DFT results

Task: estimate the DFT (LDA) result for a Zn2CuCa2SrSi3(312) slab in Cmcm, No. 63.
Answer: electron work function 3.8 eV

Q: What does r2SCAN+rVV10 give for the (001) surface of Rb2PtGe2 in P-1?
A: The electron work function is 1.8 eV.

Task: estimate the DFT-r2SCAN result for an antiperovskite ZnFe3C(110) slab.
Answer: electron work function 4.4 eV

Task: estimate the DFT-r2SCAN result for an Al2TiGe(010) slab in Cmcm, No. 63.
Answer: electron work function 4.0 eV

Q: What does r2SCAN+rVV10 give for a Bi3Zr5(11-20) slab in P6_3/mcm, No. 193?
A: The electron work function is 4.2 eV.

Experimentally, MgO (Fm-3m) has a work function of 4.4 eV.
Q: What does DFT-r2SCAN give for the (10-12) surface of MgO in P63/mmc?
A: The electron work function is 4.2 eV.

Task: estimate the DFT-r2SCAN result for a ZnNiLa(112) slab in Pnma, No. 62 (spin polarisation off).
Answer: electron work function 3.1 eV

Q: What does DFT-r2SCAN give for a Pt12Ge5(110) slab in I4/m, No. 87?
A: The electron work function is 5.0 eV.

Task: estimate the DFT-r2SCAN result for the (001) surface of SrB2C2 in P4/mbm.
Answer: electron work function 2.0 eV

Task: estimate the DFT-r2SCAN result for an AlMnPt2(114) slab in I4/mmm, No. 139.
Answer: electron work function 4.4 eV

Task: estimate the r2SCAN+rVV10 result for a Mo2VN5(043) slab in Cmcm, No. 63.
Answer: electron work function 5.4 eV

Q: What does DFT-r2SCAN give for a LaGeSe(103) slab in P4/nmm, No. 129?
A: The electron work function is 4.0 eV.

Q: What does DFT-r2SCAN give for an Os3WSc2(01-12) slab in P-3m1, No. 164?
A: The electron work function is 4.4 eV.

Task: estimate the DFT-PBEsol result for a Ti6N5(10-1) slab in C2/m, No. 12.
Answer: electron work function 3.1 eV

Q: What does DFT-r2SCAN give for a Pt9WMg2(111) slab in P4/mmm, No. 123?
A: The electron work function is 4.9 eV.

Q: What does DFT-r2SCAN give for a Pt5ZrSi(111) slab in P4/mmm, No. 123?
A: The electron work function is 4.9 eV.